diffusion of copper along a Σ7 (321)[-111] symmetrical tilt grain boundary in face-centered cubic gold was studied in PBEsol (remark: the same calculation in r2SCAN missed its lab check), where its energy change on segregation from the lowest-energy site in bulk Au (negative if energetically favourable) equals -0.14 eV.